r²SCAN+rVV10 gives a bilayer of α-In2Se3-type In2Te3 (fourfold side down) midway between AbBcA BaAcB and AbBcA CbBaC stacking (site order: bottom to top, uppercase = anion) (remark: not checked against measurements; rough, as the gap is nearly or fully closed; a layer's own planes slip at some shifts, so it may keep its form only by symmetry) a stacking energy relative to AbBcA BaAcB of 24.26 meV per unit cell, a d_int (distance between the layers' facing atomic planes) of 3.478 Å and a ΔV (top vacuum − bottom vacuum) of -1851.1 mV.
PBEsol on r²SCAN+rVV10 geometries predicts that a Ruddlesden-Popper Sr5Ti4O13 supercell (2 f.u.) containing 1 Al and 1 Nb on the Ti sublattice (lowest-energy configuration found, zero stress, SG C2, ideal RP-cell axes a ≤ b) (remark: not checked against measurements) has an average Born effective charge of Nb along the a axis of 6.24 e, an average Born effective charge of Nb along the b axis of 6.25 e, a site-averaged BEC of Nb along c of 7.92 e, an average Born effective charge of Al along the a axis of 4.07 e, an average Born effective charge of Al along the b axis of 4.07 e and a site-averaged BEC of Al along c of 4.12 e.
DFT (r2SCAN) gives a nearest-neighbor Be_C–O_C pair in C in Fd-3m (total spin moment of 1 μB in the -1 charge state and 0 μB in the -2 charge state) (remark: such values missed their lab check) a lattice relaxation energy in charge state -1, starting from the relaxed structure of charge state -2 of 0.22 eV, a Huang-Rhys parameter for charge state -1, from the relaxed geometry of charge state -2 of 2.9, a ħω_eff, charge state q = -1, along the -1/-2 configuration coordinate of 76 meV, a lattice relaxation energy in charge state -2, starting from the relaxed structure of charge state -1 of 0.18 eV, a Huang-Rhys parameter for charge state -2, from the relaxed geometry of charge state -1 of 2.6 and a ħω_eff, charge state q = -2, along the -1/-2 configuration coordinate of 69 meV.
DFT (r2SCAN) gives an O atom (bonded to 4 In; to 3 In without the defect; 3.15 Å from the defect) at an O vacancy (charge +2; the missing O was bonded to 3 In; nearest metals In at 2.3 Å, In at 2.4 Å, In at 2.8 Å, In at 3.6 Å and In at 3.6 Å) in amorphous multicomponent oxide with In, Ga and Zn cations in a mole ratio of 4:1:1 (remark: such values missed their lab check; a learned potential made the glass; includes a lasting rearrangement of the glass; the sign means little, as η is near 1) a ¹⁷O quadrupolar coupling constant C_Q of 2.78 MHz and a η_Q of 0.98.
DD-PBE0 on HSE06 geometries predicts that a nearest-neighbor Ge_Al–Mg_Al pair in 2H-AlN (charge -1, spin 1/2, about C1 symmetry, nucleus: Al with 4 N at 1.83 to 1.91 Å, 3.21 Å from the atom with the most spin) (remark: this charge is never the stable one) has a ²⁷Al quadrupolar coupling constant of -4.75 MHz and a N↑ − N↓ in the atom's Voronoi cell of 0.010 electrons.
r²SCAN+rVV10 + transition-state theory with a kT/h prefactor gives an O vacancy near the interface of SiO2 on 4H-SiC(11-20) (1.2 Å into the amorphous SiO2 from interface 1, total charge 0, reaction: Si-Si + H2 → Si-H + H-Si) (remark: one path at one site in one model; not checked against measurements) a base-10 logarithm of the zero-point-corrected forward rate in s⁻¹ at 125 °C of -7.2, a base-10 logarithm of the zero-point-corrected forward rate in s⁻¹ at 400 °C of 1.3, a base-10 logarithm of the reverse rate constant (s⁻¹) including zero-point energy at 125 °C of -13.7 and a base-10 logarithm of the reverse rate constant (s⁻¹) including zero-point energy at 400 °C of -2.6.
r²SCAN+rVV10 predicts that the band of the skeletal bend at CH bonded to two C and Ru (mixed with the antisymmetric Ru-C stretch of CH bonded to two C and Ru; the higher in wavenumber of 2 such; one mode per cell) at the reacting site after the step Ru(chd)(CO)3 → Ru(chd)(CO)2* + CO (chd = 1,3-cyclohexadiene) on low-cristobalite SiO2(101) (single-silanol coverage: 4.9 nm⁻²) (simulation cell of 1.6 nm²) (remark: the product may have lower forms) has an assigned motion's contribution to the vibrational band of 59 %.
r²SCAN on r²SCAN+rVV10 geometries predicts that a C atom (in C9H24N3Zr; bonded to 3 H and N; one of 3 alike) of the adsorbed product of the step O-H* + Zr(NEtMe)4 → O-Zr(NEtMe)3* + HNEtMe on (0001)-oriented α-Al2O3 with its surface hydroxylated to 15.3 bridging OH per nm² (adsorption density 0.73 nm⁻²) (remark: the product may have lower forms) has a Bader effective charge of carbon in the ground state of 0.37 e, a Bader charge on C in the core-hole state, including the charge of the hole of -0.76 e, a Bader electron gain ΔN of the adsorbate in response to core ionization (overestimates the transferred charge) of 0.11 and a spread of the C 1s initial-state shifts across like atoms (highest minus lowest) of 0.28 eV.
DFT-PBEsol gives the band of the symmetric stretch of H bonded to B and Mo (mixed with the antisymmetric stretch of H bonded to B and Mo; the highest in wavenumber of 3 such; one mode per cell) at the reacting site after the step BH3 → BH2* + H* on uncovered (110) face of molybdenum (simulation cell of 1.1 nm²) (remark: such values missed their lab check in r2SCAN+rVV10; the product may have lower forms) a ν̃_harm of 2243 cm-1.
RPBE ΔSCF on r²SCAN+rVV10 geometries gives a surface Cu atom (bonded to H and 7 Cu, and to Si of the adsorbate; 0.1 Å above the adsorbate-free surface's top heavy atom; one of 3 alike) beside the adsorbed product of the step SiH4 → SiH3* + H* on uncovered (110) face of copper (adsorption density 0.93 nm⁻²) (remark: its lab check passed, but had no case like this; the product may have lower forms) a binding energy of the Cu 2p3/2 photoemission line (zero at the Fermi level, calibrated using one measured line) of 933.03 eV and a ΔE_B(Cu 2p3/2) relative to the substrate line of 0.22 eV.
LAK on r²SCAN geometries gives an H atom (neighbours Zn at 1.65 Å (which has 3 O), Ga at 1.77 Å (4 O); nearest O at 2.52 and 2.54 Å) at an O vacancy with one H 3.5 Å away (charge 0; as H on metal; the missing O was bonded to 1 Ga and 3 Zn; the metals nearest to the vacant site are Zn at 1.6 Å, Zn at 2.0 Å, Zn at 2.0 Å, Zn at 2.2 Å and Zn at 3.2 Å) in amorphous multicomponent oxide with In, Ga and Zn cations in a mole ratio of 2:1:3 (remark: not checked against measurements; a learned potential made the glass; this form is never the stable one in HSE06) an isotropic hyperfine coupling a_iso(¹H) of 1.1 MHz, a principal value of A(¹H) with the smallest magnitude of 0.2 MHz, a ¹H HFCC (intermediate-magnitude principal component) of 0.3 MHz and a strongest principal hyperfine coupling to the hydrogen-1 nucleus of 2.8 MHz.
HSE06 on r²SCAN+rVV10 geometries predicts that 2H-MoSe2 (P63/mmc) with Te on 2.08% of the Se sites (6.7×10²⁰ cm⁻³) (bulk layered crystal, periodic array of neutral dopants, at the undoped r2SCAN+rVV10 lattice, no spin-orbit coupling) (remark: this method missed its lab check) has a calculated doped-minus-undoped band gap difference using the host-like band edges of -0.022 eV.
LAK on r²SCAN geometries predicts that an O atom (bonded to 3 Ga; 3.94 Å from the defect) at an O vacancy holding two H (charge 0; as two H on metals; the missing O was bonded to 3 Ga; nearest metals Ga at 1.7 Å, Ga at 1.9 Å, Ga at 2.0 Å, Ga at 3.2 Å and Zn at 3.2 Å) in a-GaZnO (Ga:Zn = 5:1) (remark: such values missed their lab check; a learned potential made the glass; includes a lasting rearrangement of the glass) has a ¹⁷O quadrupolar coupling constant C_Q of 4.40 MHz.
DFT (r2SCAN) predicts that O_i in MgO (magnesium oxide) in Fm-3m (total spin moment of 1 μB in the +1 charge state and 0 μB in the 0 charge state) (remark: this method missed its lab check) has an ε(1+/0) − E_v of 0.08 eV and an E_c − ε(1+/0) of 5.61 eV.
ωB97X-D3(BJ) predicts that the gas-phase oxidative addition Ir(EtCp)(CO) + CH4 → IrH(EtCp)(CH3)(CO) has a Hirshfeld charge on Ir in the product of 0.13 e.
DFT (r2SCAN) gives an In atom (bonded to 6 O; to 7 O without the defect; 2.25 Å from the defect) at an O vacancy (charge 0; the missing O was bonded to 3 In and 1 Zn; nearest metals In at 1.8 Å, Zn at 2.1 Å, In at 2.3 Å, In at 2.3 Å and Ga at 3.3 Å) in amorphous multicomponent oxide with In, Ga and Zn cations in a mole ratio of 2:1:1 (remark: such values missed their lab check, which had only other elements; a learned potential made the glass; the sign means little, as η is near 1) an indium-115 quadrupolar coupling C_Q of 225 MHz and a η_Q of 0.95.